According to r²SCAN, a (001)-oriented surface of Ir2CsSi2 [I4/mmm] has a work function of 1.01 eV.
According to r²SCAN, a (10-10)-oriented surface of PtIrBa2 [P-3m1] has a work function of 1.81 eV.
According to r²SCAN+rVV10, a (110)-oriented surface of TlPd [Pm-3m] has a work function of 4.37 eV.
According to r²SCAN, the (210) surface of AgHg [Pmma] has a work function of 4.17 eV.
According to r²SCAN, a (111)-oriented surface of Rh2Ac [Fd-3m] has a work function of 2.71 eV.
At the r²SCAN+rVV10 level, a (001)-oriented surface of HgTi [P4/nmm] shows a work function of 4.03 eV.
According to r²SCAN+rVV10, a (001)-oriented surface of ZnRu3Ba2P4 [P4/nmm] has a work function of 4.61 eV.
According to r²SCAN, a (11-20)-oriented surface of Be2Th [P6/mmm] has a work function of 3.29 eV.
According to GGA-PBE, a (111)-oriented surface of Re2Ce [Fd-3m] has a work function of 2.48 eV.
At the r²SCAN level, a (111)-oriented surface of PtSr2Li [Fm-3m] shows a work function of 2.65 eV.
At the GGA-PBE level, a (0001)-oriented surface of Sn2Ba [P-3m1] shows a work function of 1.72 eV.
According to r²SCAN+rVV10, a (110)-oriented surface of AlZr3 [Pm-3m] has a work function of 3.94 eV.
At the r²SCAN level, a (001)-oriented surface of Ni3Te2 [P2_1/m] (without spin polarization) shows a work function of 4.46 eV.
At the r²SCAN level, a (01-12)-oriented surface of Th2BaN3 [P-3m1] shows a work function of 2.23 eV.
At the r²SCAN+rVV10 level, a (100)-oriented surface of Pt2CaGe2 [P4/nmm] shows a work function of 4.06 eV.
According to r²SCAN, a (110)-oriented surface of Re5Si3 [I4/mcm] has a work function of 4.98 eV.
At the GGA-PBE level, the (110) surface of B2 ScAg [Pm-3m] shows a work function of 3.60 eV.
At the r²SCAN level, a (100)-oriented surface of AlAcGe [Imma] shows a work function of 3.23 eV.
According to r²SCAN+rVV10, the (110) surface of CsCl-type RhIn [Pm-3m] has a work function of 4.77 eV.
At the GGA-PBE level, a (111)-oriented surface of Be3Rh [Pm-3m] shows a work function of 5.00 eV.
At the r²SCAN+rVV10 level, the (001) surface of Hf2Sb3Te [P4/nmm] shows a work function of 4.42 eV.
According to r²SCAN, the (01-12) surface of PbMo6S8 [R-3] has a work function of 5.29 eV.
According to r²SCAN, a (100)-oriented surface of Au2Ac3Si2 [C2/m] has a work function of 2.40 eV.
At the r²SCAN+rVV10 level, the (100) surface of rock-salt YbSe [Fm-3m] shows a work function of 2.61 eV.